HSE06-D3(BJ)//r2SCAN+rVV10 run on α-cristobalite SiO2(101) surface with 4.9 single silanol groups/nm², reaction O-W(NtBu)2(NMe2)* + H → O-W(NtBu)2(NMeCH2)* + H2 (hydrogen abstraction by a radical; following O-H* + W(NtBu)2(NMe2)2 → O-W(NtBu)2(NMe2)* + HNMe2; the grafted W is bonded to one O of the surface), periodic cell with a 1.63 nm² cross section (remark: not checked against measurements; no other adsorption site was searched) finished: initial-state adsorption energy ΔE_ads (negative if energetically favourable) = 0.06 eV
RPBE//r2SCAN+rVV10 run on NiCl2(10-14) with one added NiCl2 unit, reaction NiBr* + Cl* + HBr(g) → NiBr2* + HCl(g) at the added Ni atom (originally bonded to 4 Cl), 1.44 nm² cell (remark: not checked against measurements; its electronic state is in doubt) finished: energy of reaction for ligand uptake = -0.02 eV
DD-PBE0 on HSE06 geometries run on wurtzite AlN (space group P63mc), Ir on Al's site, charge 0, spin 1, about C3v symmetry, nucleus: Al with 4 N at 1.88 to 1.91 Å, 3.21 Å from the atom with the most spin, mean of 3 alike finished: quadrupole coupling constant C_Q(²⁷Al) = 2.73 MHz, integrated spin magnetization in the atom's Voronoi volume = 0.004 electrons
ωB97M-V with measured sublimation enthalpies run on WBr5(g) + 5/2 CH3OH(g) → W(s) + 5/2 HCHO(g) + 5 HBr(g) (remark: this method missed its lab check) finished: enthalpy change of the reaction at 298 K = 2.31 eV
DFT (r2SCAN) run on 4H-SiC (space group P63mc), nearest-neighbor Al(Si)–P(Si) pair, 4H polytype, charge 0, on the Si site with 4 C at 1.88 to 1.89 Å, atom: P with 4 C at 1.77 to 1.83 Å, part of the defect finished: QTAIM atomic charge of P in the ground state = 2.36 e
PBEsol on HSE06 geometries run on HfO2/SiO2/Si0.5Ge0.5(001) (channel strained to Si), Si dangling bond (backed by one Ge, one O and one Si) with P in place of the Si (charge 0; 0.5 Å into the Si0.5Ge0.5 from the Si0.5Ge0.5/SiO2 interface at the channel's upper face; nearest its centre are P at 0.0 Å, O at 1.7 Å and Si at 2.3 Å) in a stack (remark: atoms' shifts narrowly missed their lab check; one small model of the interface; the alloy is an ordered stand-in) finished: initial-state Si 2p binding energy shift due to the defect, for a single atom 3.6 Å from the defect centre = -0.05 eV, change in Si 2p binding energy on introducing the defect (initial-state model, 2-atom average at 3.7 Å from the defect centre) = 0.01 eV, initial-state Si 2p binding energy shift due to the defect, for a single atom 3.8 Å from the defect centre = -0.03 eV, change in O 1s binding energy on introducing the defect (initial-state model, 2-atom average at 3.8 Å from the defect centre) = -0.01 eV, initial-state Ge 2p binding energy shift due to the defect, for a single atom 3.8 Å from the defect centre = 0.01 eV, defect-induced Si 2p BE shift without final-state effects (one atom 3.9 Å from the defect center, lower signed value of the 2 site types there) = -0.04 eV
RPBE run on near-interface As dangling-bond trap with Al, Ga and In back bonds (one of each) for Al2O3 on As-terminated In0.5Ga0.5As(001), 1.1 Å into the In0.5Ga0.5As from interface 1, the upper As-terminated (001) face of In0.5Ga0.5As against Al2O3, total charge 0, reaction: As-H + H′2 → As-H′ + HH′ (remark: one path at one site in one model; an end point may not be fully relaxed; more than one step, with one saddle converged; not checked against measurements) finished: energy barrier from the initial state to the transition state = 0.57 eV
DFT (r2SCAN) run on amorphous Ga-Zn oxide (Ga:Zn = 1:2), Zn atom (neighbours O at 1.97, 2.02, 2.03 and 2.10 Å; nearest metal Ga at 2.86 Å; 3.79 Å from the defect) at an O vacancy (charge +2; the missing O was bonded to 1 Ga and 3 Zn; nearest metals Ga at 2.1 Å, Zn at 2.4 Å, Zn at 2.4 Å, Zn at 2.6 Å and Zn at 3.3 Å) (remark: such values missed their lab check; a learned potential made the glass; includes a lasting rearrangement of the glass) finished: ⁶⁷Zn NMR quadrupolar coupling parameter C_Q = 18.0 MHz, quadrupolar asymmetry = 0.64